DFT results

crystal  space group  system  functional  share of the lattice thermal conductivity that is tunnelling between modes at 300 K by the Boltzmann equation in a learned potential [%]  share of the heat-carrying phonons' scattering that is by four-phonon collisions at 300 K by the Boltzmann equation in a learned potential [%]  free path beyond which half of the heat is carried at 300 K by the Boltzmann equation in a learned potential [nm]  lattice thermal conductivity along a at 300 K by the Boltzmann equation in a learned potential [W/(m K)]  lattice thermal conductivity along b at 300 K by the Boltzmann equation in a learned potential [W/(m K)]  lattice thermal conductivity along c at 300 K by the Boltzmann equation in a learned potential [W/(m K)]
CaSnB2O6  R-3  temperature: 300  Boltzmann equation in PET-MAD, on a structure that the potential relaxed and DFT didn't  3.00  4.0  49.2  12.40  12.40  7.84